First-principles data

According to DFT-LDA, the (110) surface of ScZr4In5 in P4/mmm (8.8 Å film) has an average DOS within approximately ±0.2 eV of the Fermi level of 1.037 states/eV per atom. According to r2SCAN meta-GGA, a slab cut parallel to the (100) plane of HfSc₅N₄ (about 13 Å thick (on the ordered crystal's own axes), with In for the outermost Sc) has an average DOS within approximately ±0.2 eV of the Fermi level of 0.308 states/eV per atom. According to r2SCAN meta-GGA, the (101) surface of Fe2Pt2Ni3 in I4/mmm (7.8 Å film) has an average DOS within approximately ±0.2 eV of the Fermi level of 0.921 states/eV per atom, a spin polarisation of the electronic states near the Fermi level of -58.38 % and a largest on-site spin moment of 3.107 Bohr magnetons. At the mBEEF level, the (110) surface of ZrPdAg in I4mm (12.3 Å film) shows an average DOS within approximately ±0.2 eV of the Fermi level of 0.557 states/eV per atom.